crystal & symmetry & system & method & remark & result \\
\hline
Ni$_{3}$Al & Pm$\bar{3}$m & I bound to the Ni vacancy, I coordinated by 11 Ni and 1 Al, one Al displaced from its lattice site onto the Ni sublattice & r²SCAN & not checked against measurements; run without spin, though r2SCAN would give the crystal moments; the lowest interstitial has a host atom off its site, which may take a high barrier to reach; in the undisturbed crystal it would dissolve less, bind to vacancies much more strongly and perhaps move faster; the small cell strains the interstitial, raising its energy & interstitial I–vacancy binding energy without zero-point correction (positive = attractive) 5.13 eV; vacancy trapping energy of interstitial iodine with zero-point correction (positive when trapping is favorable) 5.14 eV \\
IrAl & Pm-3m & I trapped at a vacancy of Ir, I next to 8 Al and 6 Ir & r²SCAN+rVV10 on rescaled r²SCAN geometries & not checked against measurements; the real crystal is probably full of vacancies, unlike this ideal one; the small cell strains the interstitial, raising its energy & interstitial I–vacancy binding energy without zero-point correction (positive = attractive) 6.53 eV; I–vacancy binding energy (relative to interstitial I, positive for attraction, with r2SCAN ZPE correction) 6.54 eV \\
Ni$_{2}$Al$_{3}$ & P$\bar{3}$m1 & I bound to the Al vacancy, most favorable of the nonequivalent Al sites, I surrounded by 5 Ni and 6 Al atoms & PBEsol on rescaled r²SCAN geometries & not checked against measurements; the lowest interstitial has a host atom off its site, which may take a high barrier to reach; in the undisturbed crystal it would dissolve less, bind to vacancies much more strongly and perhaps move faster; includes the vacancy's move to another kind of site & interstitial I–vacancy binding energy without zero-point correction (positive = attractive) 4.11 eV; I–vacancy binding energy (relative to interstitial I, positive for attraction, with r2SCAN ZPE correction) 4.11 eV \\